- P1 Ta1 (I41md, no. 109), freestanding 1.16 nm thick membrane with (100) surface orientation, made, number of atomic layers N = 7: PBEsol on rescaled r²SCAN geometries largest atomic moment, m_max 0.13 Bohr magnetons, lowest site magnetic moment (largest moment taken as positive) -0.01 Bohr magnetons, sum of local magnetic moments per 28-atom cell 0.32 Bohr magnetons